Calculated properties

Q: What does WC give for tetragonal LaC2 (I4/mmm)?
A: The electronic DOS in a window of about ±0.2 eV centered on the Fermi energy is 0.342 states/eV per atom and the average band velocity magnitude at E_F is 7.368 10⁵ m/s.

Task: estimate the WC result for the (100) facet of tetragonal BiNaY (#139) (9.0 Å film).
Answer: electronic DOS in a window of about ±0.2 eV centered on the Fermi energy 0.807 states/eV per atom

Q: What does PBE give for HfTiN2 (P4/mmm)?
A: The electronic DOS in a window of about ±0.2 eV centered on the Fermi energy is 0.416 states/eV per atom and the average band velocity magnitude at E_F is 7.279 10⁵ m/s.

Q: What does PBE give for a thin film exposing the (010) face of CoNiSi2 (about 12 Å thick (on the ordered crystal's own axes))?
A: The electronic DOS in a window of about ±0.2 eV centered on the Fermi energy is 0.488 states/eV per atom.

Q: What does PBE give for the (110) facet of monoclinic CoOsSb4 (#10) (11.3 Å film)?
A: The electronic DOS in a window of about ±0.2 eV centered on the Fermi energy is 0.536 states/eV per atom.

Q: What does PW91 give for the (010) facet of orthorhombic GeSi5W3 (#42) (20.7 Å film)?
A: The electronic DOS in a window of about ±0.2 eV centered on the Fermi energy is 0.384 states/eV per atom.

Task: estimate the PBE result for the (001) facet of orthorhombic RhRu2 (#63) (10.7 Å film).
Answer: electronic DOS in a window of about ±0.2 eV centered on the Fermi energy 1.334 states/eV per atom

Task: estimate the PBEsol result for the (100) facet of tetragonal FeLaSi (#129) (8.1 Å film) (remark: doubtful).
Answer: electronic DOS in a window of about ±0.2 eV centered on the Fermi energy 1.208 states/eV per atom

Q: What does PBE+D3(BJ) give for the (111) surface of Ag (Fm-3m) (4.7 Å film) (remark: doubtful)?
A: The electronic DOS in a window of about ±0.2 eV centered on the Fermi energy is 0.300 states/eV per atom.

Q: What does PBE give for the (11-20) facet of rhombohedral NiPd (#166) (6.7 Å film)?
A: The electronic DOS in a window of about ±0.2 eV centered on the Fermi energy is 1.644 states/eV per atom, the spin polarization near the Fermi level is -76.48 % and the maximum local spin moment is 0.885 Bohr magnetons.

Q: What does revPBE give for rhombohedral Ni3S2 (#155)?
A: The electronic DOS in a window of about ±0.2 eV centered on the Fermi energy is 0.452 states/eV per atom.

Q: What does PBEsol give for the (010) facet of monoclinic Cu2NiSn (#11) (6.4 Å film)?
A: The electronic DOS in a window of about ±0.2 eV centered on the Fermi energy is 0.523 states/eV per atom.

Q: What does r2SCAN+rVV10 give for Ti3N2 (R-3c)?
A: The electronic DOS in a window of about ±0.2 eV centered on the Fermi energy is 0.404 states/eV per atom.

Q: What does PBEsol give for the (11-20) facet of rhombohedral AsFe2Ni2P (#166) (5.6 Å film)?
A: The electronic DOS in a window of about ±0.2 eV centered on the Fermi energy is 0.959 states/eV per atom, the spin polarization near the Fermi level is -39.35 % and the maximum local spin moment is 1.990 Bohr magnetons.

Task: estimate the PBEsol result for a (110) film of NiAl (about 10 Å thick, with In for the outermost Al).
Answer: electronic DOS in a window of about ±0.2 eV centered on the Fermi energy 0.510 states/eV per atom

Task: estimate the PBEsol result for the (11-20) facet of rhombohedral Sb (#166) (15.1 Å film) (remark: doubtful).
Answer: electronic DOS in a window of about ±0.2 eV centered on the Fermi energy 0.170 states/eV per atom

Q: What does r2SCAN give for LaCo2B2 (I4/mmm)?
A: The electronic DOS in a window of about ±0.2 eV centered on the Fermi energy is 0.393 states/eV per atom.

Q: What does PBE give for rhombohedral AsGa2N (#160)?
A: The electronic DOS in a window of about ±0.2 eV centered on the Fermi energy is 0.174 states/eV per atom.

Task: estimate the PBEsol result for the (110) facet of cubic LiZn (#221) (8.6 Å film).
Answer: electronic DOS in a window of about ±0.2 eV centered on the Fermi energy 0.482 states/eV per atom

Q: What does PBE give for a thin film exposing the (100) face of IrSi2Ti (about 8 Å thick (on the ordered crystal's own axes), with Pt for the outermost Ir)?
A: The electronic DOS in a window of about ±0.2 eV centered on the Fermi energy is 0.578 states/eV per atom.

Q: What does vdW-DF give for CsCl-type CoTi?
A: The electronic DOS in a window of about ±0.2 eV centered on the Fermi energy is 1.063 states/eV per atom, the average band velocity magnitude at E_F is 3.102 10⁵ m/s, the spin polarization near the Fermi level is 21.33 % and the maximum local spin moment is 0.760 Bohr magnetons.

Task: estimate the PBE result for the (110) facet of α-MoSi2 (6.8 Å film).
Answer: electronic DOS in a window of about ±0.2 eV centered on the Fermi energy 0.554 states/eV per atom

Q: What does PBE give for the (100) surface of CaPd2Ge2 (I4/mmm) (6.5 Å film)?
A: The electronic DOS in a window of about ±0.2 eV centered on the Fermi energy is 0.539 states/eV per atom.

Q: What does PBE+D3(BJ) give for a sheet of IrAsI (P3m1) (2 layers)?
A: The electronic DOS in a window of about ±0.2 eV centered on the Fermi energy is 0.631 states/eV per atom.